Simulation summary

crystal	system	theory	remark	result
antimony occupying the silicon site at the interface of GaP grown on (001)-oriented silicon	1.69×10¹⁴ cm⁻²	HSE06	-	E_seg (from bulk Si) 0.02 eV
C substituting for Si at the Ti₅Si₃(10-11)/Si(001) interface	1.69×10¹⁴ cm⁻²	HSE06	another sort of site lies lower; the contact is strongly strained; a lone dopant may differ; an idealized interface; the same calculation in r2SCAN failed its lab check	E_seg (from bulk Si) -1.14 eV; segregation energy from bulk Ti₅Si₃ -1.41 eV; site energy inside Ti₅Si₃ with respect to that inside Si 0.26 eV
Al substituting for Si at the NiSi(010)/Si(001) interface	1.69×10¹⁴ cm⁻²	r2SCAN	an idealized interface; this method failed its lab check	E_seg (from bulk Si) -1.54 eV; segregation energy from bulk NiSi -0.17 eV; site energy inside NiSi with respect to that inside Si -1.37 eV; change in the conduction-band Schottky barrier with dopant segregation (doped − undoped) 0.01 eV
interfacial Si occupying the Ga site in the TiN(111)/GaN(10-10) junction	3.03×10¹⁴ cm⁻²	r2SCAN	another sort of site lies lower; the reference site may not be converged; a lone dopant may differ; an idealized interface; this method failed its lab check on Si and Ge	segregation energy from bulk GaN -2.14 eV
Ge in place of Si at the interface of TiSi(001) on Si(111)	0.49×10¹⁴ per cm²	r2SCAN	the contact is strongly strained; an idealized interface; this method failed its lab check	E_seg (from bulk Si) -0.09 eV; segregation energy from bulk TiSi -0.31 eV
interfacial antimony impurity on silicon lattice sites, epitaxial CoSi₂(111) on Si(111), type B	0.65×10¹⁴ cm⁻²	r2SCAN	the contact is strongly strained; an idealized interface; this method failed its lab check	E_seg (from bulk Si) -0.67 eV; segregation energy from bulk CoSi₂ -1.12 eV
In₀.₅Al₀.₅P on (001) In₀.₅Ga₀.₅P with As substitution for P at the interface	1.55×10¹⁴ cm⁻²	HSE06	-	segregation energy from bulk In₀.₅Ga₀.₅P 0.00 eV; segregation energy from bulk In₀.₅Al₀.₅P -0.05 eV; solute energy within In₀.₅Al₀.₅P referenced to that within In₀.₅Ga₀.₅P 0.05 eV; shift of the VBO and CBO (In₀.₅Al₀.₅P − In₀.₅Ga₀.₅P) 0.00 eV
As replacing Si at the interface between Si(111) and SiO₂, graded interface structure	0.65×10¹⁴ cm⁻²	r2SCAN	a nearly equal site gives another shift; an idealized interface; this method failed its lab check	E_seg (from bulk Si) -0.02 eV
N substituting for Si at the NiSi(010)/Si(001) interface	1.69×10¹⁴ cm⁻²	HSE06	another sort of site lies lower; a nearly equal site gives another shift; a lone dopant may differ; an idealized interface; the same calculation in r2SCAN failed its lab check	E_seg (from bulk Si) -1.90 eV; segregation energy from bulk NiSi -3.48 eV; site energy inside NiSi with respect to that inside Si 1.58 eV; change in the conduction-band Schottky barrier with dopant segregation (doped − undoped) 0.14 eV
Zn in place of Ga or In at the interface of In0.25Ga0.75As on GaAs(001)	1.56×10¹⁴ per cm²	r2SCAN	-	segregation energy from bulk GaAs -0.13 eV; segregation energy from bulk In₀.₂₅Ga₀.₇₅As 0.03 eV; solute energy within In₀.₂₅Ga₀.₇₅As referenced to that within GaAs -0.16 eV
Si₀.₅Ge₀.₅/Si(111) heterojunction with C on an interfacial Ge or Si site	1.95×10¹⁴ cm⁻²	r2SCAN	the alloy is an ordered stand-in	E_seg (from bulk Si) -0.08 eV; segregation energy from bulk Si₀.₅Ge₀.₅ -0.13 eV; site energy inside Si₀.₅Ge₀.₅ with respect to that inside Si 0.05 eV; change in the band discontinuities (Si₀.₅Ge₀.₅ minus silicon) -0.08 eV
Se in place of N at the interface of Pt(311) on GaN(10-10)	2.02×10¹⁴ per cm²	r2SCAN	the reference site may not be converged; a lone dopant may differ; an idealized interface; this method failed its lab check on Si and Ge	segregation energy from bulk GaN -3.10 eV
B in place of Ge or Si at the interface of Si on Si0.75Ge0.25(001)	0.83×10¹⁴ per cm²	r2SCAN	the alloy is an ordered stand-in	segregation energy from bulk Si₀.₇₅Ge₀.₂₅ 0.01 eV; E_seg (from bulk Si) -0.07 eV
interstitial nickel at the interface between SiO₂ and Si(001), in a structural model that includes a dimer	0.42×10¹⁴ cm⁻²	r2SCAN	another sort of site lies lower; an idealized interface; this method failed its lab check	E_seg (from bulk Si) -0.23 eV; ΔV_dopant (electron energy, SiO₂ − Si) -0.01 eV
interfacial Tl_Ge or Tl_Si defect in the Ge/Si(001) heterostructure	1.69×10¹⁴ cm⁻²	r2SCAN	-	E_seg (from bulk Si) -0.45 eV; E_seg (from bulk Ge) 0.08 eV; impurity energy in bulk germanium relative to bulk silicon -0.53 eV
Er₃Si₅(0001)/Si(111) interface with interstitial F	0.65×10¹⁴ cm⁻²	r2SCAN	an idealized interface; this method failed its lab check	E_seg (from bulk Si) -3.61 eV; segregation energy from bulk Er₃Si₅ -1.03 eV; change in the conduction-band Schottky barrier with dopant segregation (doped − undoped) 0.00 eV